{"compound": "AuCuAl4", "space_group": "Cccm", "method": "PBEsol", "mean atomic volume [Å3/atom]": 16}
{"compound": "SnSiO4", "space_group": "I-4", "method": "PBEsol", "mean atomic volume [Å3/atom]": 18}
{"compound": "germanium carbide", "space_group": "R-3m", "system": "under 6 GPa pressure", "method": "LDA", "mean atomic volume [Å3/atom]": 13}
{"compound": "cobalt nickel silicide (Co2Ni3Si10)", "space_group": "I4/mmm", "method": "r2SCAN+rVV10", "mean atomic volume [Å3/atom]": 13}
{"compound": "SnSSe", "space_group": "Cm", "system": "Cm ordering, 42% unlike pairs", "method": "PBE+D3(BJ)", "mean atomic volume [Å3/atom]": 24}
{"compound": "calcium lead zirconium oxide (CaPbZr2O6)", "space_group": "Pmm2", "method": "LDA", "mean atomic volume [Å3/atom]": 14}
{"compound": "strontium hafnium ruthenium germanide (SrHfRu2Ge2)", "space_group": "Pmn21", "system": "+2% strain applied along the [010] axis", "method": "PET-OMAD-S (machine-learned potential)", "mean atomic volume [Å3/atom]": 18}
{"compound": "CsGeBrI2", "space_group": "P4/mmm", "method": "PET-MAD-S 1.6 (machine-learned potential)", "mean atomic volume [Å3/atom]": 39}